According to PET-OMat-S (machine-learned potential), the (100) facet of TiZnBi intermetallic in I4/mmm, tetragonal (12.5 Å thick film) has a surface energy of 0.91 J/m2.
At the PET-MAD-S 1.6 (machine-learned potential) level, the (110) facet of La2STe2 in Cmc2_1, orthorhombic (8.7 Å thick film) shows a surface energy of 0.68 J/m2.
At the PET-OMat-S (machine-learned potential) level, the (001) facet of In2SnBr2I2 in C2/m, monoclinic (15.0 Å thick film) shows a surface energy of 0.08 J/m2.
According to r2SCAN+SOC, the (100) facet of Nb2WMo8 intermetallic in C2/m, monoclinic (7.8 Å thick film) (remark: doubtful: it includes the strain energy of another functional's geometry) has a surface energy of 3.21 J/m2.
At the MACE-MPA-0 (machine-learned potential) level, the (001) surface of Ti6CO2 in Pnnm (13.3 Å film) shows a surface energy of 1.92 J/m2.
According to r2SCAN+SOC, the (11-20) surface of TiTa2NbMo4 in R-3m (11.3 Å film) (remark: doubtful: it includes the strain energy of another functional's geometry) has a surface energy of 2.67 J/m2.
According to vdW-DF-cx, the (11-20) facet of RbMnVBr6 (rubidium manganese vanadium bromide) in P312, trigonal (10.0 Å thick film) (remark: doubtful: it includes the strain energy of another functional's geometry) has a surface energy of 0.28 J/m2.
According to DFT (r2SCAN), the (010) facet of TaMn2B4 (tantalum manganese boride) in Immm, orthorhombic (4.7 Å thick film) (remark: doubtful: it includes the strain energy of another functional's geometry) has a surface energy of 3.46 J/m2.
At the hybrid DFT (HSE06) level, the (100) facet of V2O3 (vanadium oxide) in C2/m, monoclinic (5.0 Å thick film) (remark: doubtful: it includes the strain energy of another functional's geometry) shows a surface energy of 0.89 J/m2.
At the HSE03 level, the (110) facet of Au2Al intermetallic in Fm-3m, cubic (17.0 Å thick film) (remark: doubtful: it includes the strain energy of another functional's geometry) shows a surface energy of 0.84 J/m2.
According to hybrid DFT (HSE06), the (110) facet of Zr3GeO in Cmcm, orthorhombic (10.1 Å thick film) (remark: doubtful: it includes the strain energy of another functional's geometry) has a surface energy of 1.93 J/m2.
At the HISS level, the (001) surface of BaCu2HfSe4 in I222 (4.2 Å film) (remark: doubtful: it includes the strain energy of another functional's geometry) shows a surface energy of 0.20 J/m2.
According to r2SCAN+SOC, the (11-20) surface of LaYP2 in R-3m (10.2 Å film) (remark: doubtful: it includes the strain energy of another functional's geometry) has a surface energy of 1.45 J/m2.
According to MACE-MPA-0 (machine-learned potential), the (11-20) facet of BaIrNiCu intermetallic in R3m, rhombohedral (6.3 Å thick film) has a surface energy of 1.10 J/m2.
According to BEEF-vdW, the (010) facet of Ba3In2Ge2 (barium indium germanide) in Immm, orthorhombic (10.1 Å thick film) (remark: doubtful: it includes the strain energy of another functional's geometry) has a surface energy of 0.63 J/m2.
According to DFT-PBEsol, the (11-20) surface of InCrO2 in R-3m (9.0 Å film) has a surface energy of 1.42 J/m2.